First-principles data

LAK on r2SCAN geometries gives an O atom (bonded to 1 In and 3 Zn; 3.59 Å from the defect) at an O vacancy holding one H (charge -1; as H on metal; the missing O was bonded to 2 In and 2 Zn; nearest metals Zn at 1.8 Å, Zn at 2.0 Å, In at 2.3 Å, In at 2.7 Å and Zn at 3.4 Å) in amorphous InZnO_x (In/Zn = 1/5) (remark: such values missed their lab check; a learned potential made the glass; it may ionize in a larger cell; metals trap two of the electrons, and in HSE06 such forms are almost never as stable as charge +1) a quadrupole coupling C_Q of ¹⁷O of 2.66 MHz.

harmonic transition-state theory on optB88-vdW//rev-vdW-DF2 gives the reaction Rh(CH2CHCH2)(CO)2* → Rh(CO)2* + CH2CHCH2* on Si-terminated MnP-type RhSi(011) (axes b < a < c) precovered with 3.8 N(CH3)2 per nm² (1.58 nm² cell) (remark: the same calculation in rev-vdW-DF2 missed its lab check on clean surfaces' barriers; the saddle is mainly another motion than the bond's breaking; may be too fast, as any rise to the separated fragments isn't counted) a log10 of the forward rate constant in s⁻¹ (200 °C) of 8.2, a log10 of the forward rate constant in s⁻¹ (300 °C) of 9.3, a log10 of the forward rate constant in s⁻¹ (400 °C) of 10.0 and a log10 of the reaction probability per collision from the gas (300 °C, if the layer doesn't block it) of 0.0.

r2SCAN gives the recoil ejection of SiI from the surface of H-terminated Si(111) (initially one H per surface Si) with 0.9 H atoms per nm² replaced by I (kick along the outward normal to the group SiI as a whole, which has 3 Si-Si bonds to the surface and whose Si lies 2.49 Å below the highest atom, 1.15 nm² cell at 0 K) (remark: Bader's method divides the host's own bonds unreliably) a Bader charge of the kicked Si (before the kick) of 0.22 e and a mean Bader charge of the Si bonded to it (before the kick) of 0.00 e.

RPBE ΔSCF on r2SCAN+rVV10 geometries gives an O atom (in C9H9O3Ru; bonded to C; O-C 1.17 Å; one of 2 alike) of the adsorbed product of the step Ru(dmbd)(CO)3 → C9H9O3Ru* + H* (Ru(dmbd)(CO)3 dissociates at a C-H bond of one of the diene's methyls; dmbd = 2,3-dimethylbutadiene) on Pt(111) surface with a 1/4 ML (2×2) oxygen overlayer in fcc hollow sites (coverage 0.94 per nm²) (remark: not checked against measurements; the program warned about the relaxation's electronic state; the product may have lower forms) a core-level O 1s binding-energy shift (relative to O bonded to C in gaseous Ru(dmbd)(CO)3, after adding the adsorbate-free surface's work function) of -2.44 eV.

r2SCAN gives an O substitutional on As adjacent to a Be substitutional on Ga in GaAs (charge 0) (remark: such values missed their lab check, which had only other elements; one k-point can split like atoms by about 0.3 eV) an initial-state Ga 2p binding-energy shift from the perfect crystal (mean over 3 atoms 2.9 Å from the defect's centre) of 0.58 eV, an initial-state Ga 2p binding-energy shift from the perfect crystal (mean over 2 atoms 5.0 Å from the defect's centre) of -0.08 eV and an initial-state Ga 2p binding-energy shift from the perfect crystal (mean over 3 atoms 5.1 Å from the defect's centre) of -0.06 eV.

rev-vdW-DF2 gives the elementary step CH2NH2* → CH2* + NH2* over Al/Cu-terminated CuAl2(101) (θ phase) (remark: not checked against measurements) a reaction energy (each species adsorbed separately) of -0.41 eV.

PBEsol on HSE06 geometries predicts that an O vacancy (charge 0; 0.7 Å into the monoclinic HfO2 from the interface; nearest its centre are Hf at 1.7 Å, Hf at 1.7 Å and O at 2.4 Å) in a stack of layer of (001)-oriented m-HfO2 with an amorphous SiO2 underlayer (remark: atoms' shifts narrowly missed their lab check; one small model of the interface) has an initial-state Hf 4f binding-energy shift caused by the defect (mean over 2 atoms 1.7 Å from the defect's centre) of 0.06 eV, an initial-state O 1s binding-energy shift caused by the defect (one atom 2.4 Å from the defect's centre) of 0.41 eV, an initial-state O 1s binding-energy shift caused by the defect (one atom 2.5 Å from the defect's centre) of 0.26 eV, an initial-state O 1s binding-energy shift caused by the defect (mean over 2 atoms 2.7 Å from the defect's centre, the 3rd highest in value of 3 sorts there) of 0.06 eV, an initial-state O 1s binding-energy shift caused by the defect (one atom 2.7 Å from the defect's centre, the 2nd highest in value of 3 sorts there) of 0.15 eV and an initial-state O 1s binding-energy shift caused by the defect (one atom 2.7 Å from the defect's centre, the highest in value of 3 sorts there) of 0.31 eV.

harmonic transition-state theory on r2SCAN+rVV10//rev-vdW-DF2 gives the reaction Me-amd* + H2O2* → HMe-amd* + OOH* on Co(0001) (HMe-amd: N,N'-dimethylacetamidine, Me-amd: N,N'-dimethylacetamidinate) (remark: the same calculation in rev-vdW-DF2 missed its lab check on barriers; a reactant or product has no intact minimum) a log10 of the forward rate constant in s⁻¹ (200 °C, per site at unit coverages) of 10.7, a log10 of the forward rate constant in s⁻¹ (300 °C, per site at unit coverages) of 10.8 and a log10 of the forward rate constant in s⁻¹ (400 °C, per site at unit coverages) of 10.9.

r2SCAN+rVV10 gives a top Zr atom (originally bonded to 6 F; already out on the surface, 6.4 Å from its lattice site) carrying 4 I (the surface has 4 F fewer) on fluorinated monoclinic ZrO2(-111), with 18.0 F per nm² (in a rebuilt form of the surface, 1.33 nm² cell) (remark: a state may be metastable; includes a rearrangement of the surface; the surface has many rebuilt forms, and lower ones may exist; the surface is metastable, as it has a lower form) a Bader charge of the Zr atom of 2.21 e, a total Bader charge of the ligands of -1.94 e, an outward displacement of the Zr atom of 0.40 Å, a length of the Zr atom's shortest bond to the surface of 2.17 Å and a number of the Zr atom's remaining bonds to the surface of 2.

r2SCAN+rVV10 with HSE06 band edges predicts that a B substitutional on S in galena (PbS) (in the growth that favours it most, with chemical potentials relative to the elements of -0.15 eV for B and -1.34 eV for S) (remark: not converged with the cell's size; not checked against measurements) has a formation energy with Fermi level at valence band top (charge +1) of 3.46 eV.

HSE06 gives Cu on Mo's site in 2H-MoSe2 (P63/mmc) (remark: this method missed its lab check on levels) a zero phonon line (electron capture at charge 0) of 0.94 eV, a relaxation energy (electron capture at charge 0) of 0.07 eV, an emission peak if radiative (electron capture at charge 0) of 0.87 eV and an emission width at 300 K (electron capture at charge 0) of 0.14 eV.

rev-vdW-DF2 gives the band of the O-H stretch of OH bonded to Al (one mode per cell) on AlN(0001) surface with 75% of the surface Al sites terminated by OH and 25% by H2O (1.0 nm² cell) (remark: not checked against measurements; the slab has an unscreened polarization field) an infrared intensity (per cell, field normal to the surface) of 8.3 km/mol.

HSE06 gives an Y substitutional on Zr in monoclinic ZrO2 (net spin 1 μB at charge 0 and 0 μB at charge -1) (remark: the same atoms are lower as another defect) a mass-weighted displacement ΔQ between the charge states (0/-1) of 2.64 amu^½ Å and a largest displacement of an atom between the charge states (0/-1) of 0.17 Å.

PBEsol predicts that the band of the bend of HfH bonded to four O (one mode per cell) at the reacting site after the step O-Hf(OMe)3* → O-HfH(OMe)2* + H2C=O (earlier: Hf(OMe)4 monomer binds at O-H and loses OMe as MeOH) on SiO2(101) (α-cristobalite, 4.9 single silanols/nm²) (1.6 nm² cell) (remark: not checked against measurements; another conformer than in r2SCAN+rVV10; the product may have lower forms; rough, from few k-points) has an infrared intensity (per cell, summed over both in-plane directions) of 54 km/mol.

r2SCAN+rVV10 gives a C atom (in CH3Al; bonded to 3 H and Al) of the adsorbed product of the step AlMe2* → AlMe* + Me* (earlier: AlMe3 monomer dissociates at its bond to Me) on adsorbate-free wurtzite-type ZnO(10-10) (coverage 0.75 per nm²) (remark: the product may have lower forms) a shortest bond length C-H of 1.09 Å, a longest bond length C-H of 1.10 Å, a bond length C-Al of 1.98 Å and a height above the adsorbate-free surface's top heavy atom of 2.0 Å.

HSE06 gives a Ti substitutional on Mg adjacent to a B substitutional on Mg in MgO (charge -1, spin 1, about Cs symmetry, nucleus: B with 1 O at 1.35 Å, 1 Ti at 2.17 Å and 2 Mg at 2.51 Å, part of the defect, 2.17 Å from the atom with the most spin) (remark: the sign means little, as η is near 1) a quadrupole coupling eQVzz/h of ¹¹B of -3.06 MHz and a field-gradient asymmetry η of 0.99.

r2SCAN+rVV10 gives N2 over chlorinated rutile TiO2(110) bearing Cl at 2.6 nm⁻² in terminal and 2.6 nm⁻² in bridging sites (coverage 0.87 per nm², intact) a shortest bond from adsorbate N to surface Ti of 2.46 Å and a largest change in N-N bond length on adsorption of 0.000 Å.

HSE06 predicts that V_Si near the interface of HfO2 over SiO2 on Si(001) (3.0 Å into the Si from interface 1, the upper (001) face of Si against SiO2, at a site bonded to 4 Si, Fermi level at the VBM of Si, against Si) (remark: one site in one model; a nearby site is lower; a lower state of another sort isn't counted; not checked against measurements) has a formation energy (charge 0) of 4.21 eV and a formation energy (charge -1) of 4.83 eV.

r2SCAN+rVV10 gives an N dangling bond bonded to two Ga and one Al, close to the interface of Si3N4 on polar Al0.25Ga0.75N faces (0.8 Å into the Al0.25Ga0.75N from interface 2, the N face, (000-1), of Al0.25Ga0.75N against Si3N4, total charge 0, reaction: N-H + H′2 → N-H′ + HH′) (remark: one path at one site in one model; not checked against measurements) a reaction energy (final less initial state) of 0.00 eV.

LAK on r2SCAN geometries predicts that the O atom (of those within 4 Å) whose 1s level changes most at an O vacancy holding one H (charge +1) in amorphous 2:1:1 indium-gallium-zinc oxide (remark: such values missed their lab check; a learned potential made the glass; some sites include a lasting rearrangement of the glass) has a size of the quadrupole coupling C_Q of ¹⁷O (mean over 24 sites) of 2.85 MHz, a size of the quadrupole coupling C_Q of ¹⁷O (lowest of 24 sites) of 0.56 MHz, a size of the quadrupole coupling C_Q of ¹⁷O (highest of 24 sites) of 5.73 MHz and a scatter (1σ) of the size of the quadrupole coupling C_Q of ¹⁷O (over 24 sites) of 1.27 MHz.

harmonic transition-state theory on optB88-vdW//rev-vdW-DF2 predicts that the reaction cyclo[C(CC)CHCHCHCH]* → CHCHCHCHCCC* on Mo(110) precovered with 10.7 O per nm² (1.12 nm² cell) (remark: the same calculation in rev-vdW-DF2 missed its lab check on clean surfaces' barriers; the layer rearranges into a higher form than its reference, and a lower one may exist; the layer has a lower arrangement that the search missed; the barrier may be far too high, as the path may not begin at the reactant's lowest pose) has a log10 of the forward rate constant in s⁻¹ (200 °C) of -1.5, a log10 of the forward rate constant in s⁻¹ (300 °C) of 1.1, a log10 of the forward rate constant in s⁻¹ (400 °C) of 2.9 and a log10 of the backward rate constant in s⁻¹ (300 °C) of 5.3.

PBEsol on HSE06 geometries predicts that an Os substitutional on In in c-In2O3 (charge +3, spin 1, on the In site with 6 O at a mean 2.19 Å, about C2 symmetry, nucleus: In with 6 O at 2.10 to 2.34 Å, 3.41 Å from the atom with the most spin, mean of 2 alike) (remark: the isotropic part lacks core polarization) has an isotropic ¹¹⁵In hyperfine coupling a of 90.5 MHz and an axial ¹¹⁵In hyperfine coupling b (A∥ = a + 2b) of 4.28 MHz.

r2SCAN+rVV10 gives one Pb atom on free-standing monolayer 1T-SnS2 with one S vacancy in the upper face (remark: this method missed its lab check) a binding energy (at its deepest site, against the free atom, positive if bound) of 3.27 eV, an energy relative to the free atom (at the transition state for passing through) of -1.32 eV, an energy relative to bulk Pb (at its deepest site) of -0.17 eV, an energy relative to bulk Pb (at the transition state for passing through) of 1.78 eV, an energy relative to an adatom on the pristine sheet (at its deepest site) of -1.04 eV and an energy relative to an adatom on the pristine sheet (at the transition state for passing through) of 0.91 eV.

PBEsol ΔSCF on r2SCAN+rVV10 geometries gives an Al atom (in a molecule with no bond to the surface; bonded to 3 C) of intact adsorbed AlEt3 on Ru(0001) with one fcc-bound H atom per top-layer Ru atom (coverage 0.99 per nm²) (remark: not checked against measurements; a charge-transfer final state, so the main line may lie higher) a core-level Al 2p3/2 binding-energy shift (relative to Al bonded to 3 C in gaseous AlEt3, after adding the adsorbate-free surface's work function) of -1.73 eV.